At the PBEsol ΔSCF on r2SCAN geometries level, an aluminum-for-gallium substitution complexed with a hafnium-for-indium substitution in monoclinic indium gallium zinc oxide InGaZnO4 (P2/m) (Ga and Zn ordered in rows, charge +1, on the In site with 6 O at 2.17 to 2.23 Å, atom: O with 1 Al at 1.81 Å, 2 Zn at 2.01 to 2.02 Å and 1 Hf at 2.34 Å, 1.8 Å from the defect) (remark: such values missed their lab check) shows a ΔEB(O 1s) relative to the same site in the perfect lattice of 0.35 eV and an O 1s core-level binding energy shift relative to the average over O sites in the perfect crystal of 0.44 eV.